Calculated properties

When a neutral P atom on C's site in clean diamond(001)-2×1 (1.01 nm² cell) is calculated with HSE06-D3(BJ)//r²SCAN+rVV10 (remark: r2SCAN+rVV10 missed its lab check; a carrier lies partly on the slab's underside; its electronic state is in doubt; the reference's carrier lies at the surface, so it depends on that one's depth), the ΔE(9→3) between dimer rows, negative when favorable is -2.43 eV, the energy of the atom in the fourth layer between the dimer rows relative to the ninth layer is -1.73 eV, the energy change on moving the atom from the ninth to the fourth layer, beneath a dimer row is -0.02 eV and the ΔE_seg (L9 → L6), <0 favourable is -0.42 eV.